DFT (r2SCAN) gives Y2Ni2Al in #15 an elastic constant C44 of 30.1 GPa, an elastic constant C55 of 41.9 GPa, an elastic constant C66 of 41.4 GPa, an elastic constant C15 of -7.1 GPa, an elastic constant C25 of 5.7 GPa and an elastic constant C35 of -5.8 GPa.
r2SCAN+rVV10 predicts that ReC2O2I2 in #148 has an elastic constant C15 of -0.8 GPa.
r2SCAN+rVV10 gives C12H16CoN2O8 in #44 an elastic constant C11 of 68.3 GPa, an elastic constant C12 of 13.8 GPa, an elastic constant C13 of 24.4 GPa, an elastic constant C22 of 42.0 GPa, an elastic constant C23 of 26.2 GPa and an elastic constant C33 of 107 GPa.
r2SCAN+rVV10 predicts that C6H12CaN4O9S2 in #2 has an elastic constant C44 of 8.5 GPa, an elastic constant C55 of 5.5 GPa, an elastic constant C66 of 23.8 GPa, an elastic constant C14 of -2.0 GPa, an elastic constant C15 of -2.8 GPa and an elastic constant C16 of 0.7 GPa.
DFT (r2SCAN) predicts that ScRh4Zn3 in R-3m has an elastic constant C11 of 290 GPa, an elastic constant C12 of 135 GPa, an elastic constant C13 of 117 GPa, an elastic constant C33 of 314 GPa, an elastic constant C44 of 64.9 GPa and an elastic constant C14 of -17.8 GPa.
DFT (r2SCAN) gives LaNiCu2 in #160 an elastic constant C11 of 151 GPa, an elastic constant C12 of 72.2 GPa, an elastic constant C13 of 55.8 GPa, an elastic constant C33 of 132 GPa, an elastic constant C44 of 16.5 GPa and an elastic constant C14 of 5.2 GPa.
DFT (r2SCAN) predicts that B2 SrCd has an elastic constant C11 of 41.1 GPa, an elastic constant C12 of 19.8 GPa and an elastic constant C44 of 21.9 GPa.
DFT (r2SCAN) gives CuGe2P3 in #44 an elastic constant C44 of 76.7 GPa, an elastic constant C55 of 72.3 GPa and an elastic constant C66 of 40.7 GPa.